Simulation summary

## c-silicon, substitutional Mn, charge 0, spin 3/2, about C3v symmetry, nucleus: Si with 4 Si at 2.33 to 2.36 Å, 3.96 Å from the atom with the most spin, mean of 3 alike
DD-PBE0 on HSE06 geometries results
remark: may be spin-contaminated; the isotropic part lacks core polarization
Si-29 contact hyperfine constant: -7.85 MHz
silicon-29 dipolar hyperfine coupling constant (A∥ − A_iso)/2: -1.02 MHz

## β-silicon nitride (space group P63/m, No. 176), S substituting for N, charge -2, spin 1/2, on the N site with 3 Si at a mean 1.74 Å, about C1 symmetry, nucleus: Si with 3 N at 1.77 to 1.85 Å and 1 Si at 2.44 Å, 3.03 Å from the atom with the most spin
PBEsol on HSE06 geometries results
remark: this charge is never the stable one; the isotropic part lacks core polarization
Si-29 contact hyperfine constant: -45.4 MHz
silicon-29 dipolar hyperfine coupling constant (A∥ − A_iso)/2: -9.51 MHz

## 4H-silicon carbide, W interstitial defect, 4H polytype, charge +1, spin 1/2, about C3v symmetry, nucleus: Si with 4 C at 1.86 to 1.89 Å, 4.93 Å from the atom with the most spin, mean of 3 alike
DD-PBE0 on HSE06 geometries results
remark: the isotropic part lacks core polarization
Si-29 contact hyperfine constant: -6.51 MHz
silicon-29 dipolar hyperfine coupling constant (A∥ − A_iso)/2: -0.38 MHz